OH-terminated α-cristobalite SiO2(101) bearing 4.9 single Si–OH groups per square nanometer, C atom (in C3H7Cl3MoO; bonded to 3 H and C; one of 2 alike) of the adsorbed product of the step O-MoCl4* + iPrOH → O-MoCl3(OiPr)* + HCl (earlier: MoCl5 binds at O-H and loses Cl as HCl), coverage 0.61 per nm²
functional: r2SCAN ΔSCF on r2SCAN+rVV10 geometries
remark: its lab check passed, but had no case like this; the product may have lower forms
C 1s core-level binding energy (CLBE, from the surface's pre-adsorption vacuum level, aligned to one measured peak): 290.45 eV